Calculated properties

## ScHOSe (P2₁/m)
BLYP results
remark: doubtful: it includes the strain energy of another functional's geometry
formation energy from the elements: -1.82 eV per atom

## Lu₂PbO₄ (Cmcm)
MACE-MPA-0 (machine-learned potential) results
formation energy from the elements: -3.00 eV per atom

## NbTa₃Hf₂C₄ (C2)
PET-OMAD-S (machine-learned potential) results
formation energy from the elements: -0.76 eV per atom

## K4PdPtS4 (Cm)
r2SCAN+D3(BJ)-ATM results
remark: doubtful: it includes the strain energy of another functional's geometry
formation energy from the elements: -1.14 eV per atom

## NiRhWV (Pmmm)
MACE-MPA-0 (machine-learned potential) results
formation energy from the elements: -0.17 eV per atom

## AlNbZrC (P3̄m1)
MACE-MPA-0 (machine-learned potential) results
formation energy from the elements: -0.61 eV per atom

## CaCs₂S₂ (Ibam)
PET-OMat-S (machine-learned potential) results
formation energy from the elements: -1.44 eV per atom

## MgHgSnPbP4 (I-4)
HSE06 results
formation energy from the elements: -0.11 eV per atom

## CsKHfF6 (P312)
PET-MAD-S 1.6 (machine-learned potential) results
formation energy from the elements: -3.69 eV per atom

## CaBaSb₂N₂ (P4̄m2)
MS-PBEl results
formation energy from the elements: -0.23 eV per atom

## SnCdAg₂Se₂Te₂ (Fmm2)
PET-OMAD-S (machine-learned potential) results
formation energy from the elements: -0.20 eV per atom

## Bi₄In₄CdS (R3m)
r²SCAN results
formation energy from the elements: -0.17 eV per atom

## HfZr3Pt2 (P4mm)
optB88-vdW results
formation energy from the elements: -0.79 eV per atom

## GaNaSeTe (I2₁2₁2₁)
rev-vdW-DF2 results
remark: doubtful: it includes the strain energy of another functional's geometry
formation energy from the elements: -0.67 eV per atom

## Ga₄InP₄Sb (R3m)
PET-MAD-S 1.6 (machine-learned potential) results
formation energy from the elements: -0.39 eV per atom

## K₂FrI₂Cl (Cm)
PBEsol results
formation energy from the elements: -1.71 eV per atom

## Eu2Ag2Al (Immm)
BEEF-vdW results
formation energy from the elements: -0.31 eV per atom

## Mg₂Sn₂S₃Se (Pmm2)
PBEsol results
formation energy from the elements: -0.69 eV per atom

## SiGeO₄ (I4₁/a)
rVV10 results
formation energy from the elements: -2.11 eV per atom

## W2Mo2Se5Te3 (P3m1)
r2SCAN+rVV10 results
formation energy from the elements: -0.47 eV per atom

## Rb₂PoCl₆ (Fm3̄m)
PBEsol results
formation energy from the elements: -1.40 eV per atom

## Ni₂VSi₃ (P4̄m2)
HSE06 results
formation energy from the elements: -0.33 eV per atom

## Al₃CuSc₂ (R3̄m)
rSCAN results
remark: doubtful: it includes the strain energy of another functional's geometry
formation energy from the elements: -0.54 eV per atom

## beta-PtI₂ (P2₁/c)
WC results
remark: doubtful: it includes the strain energy of another functional's geometry
formation energy from the elements: -0.31 eV per atom
measured: PtI2 (phase not stated): formation enthalpy -17 kJ/mol, or -0.0587 eV/atom (298.15 K)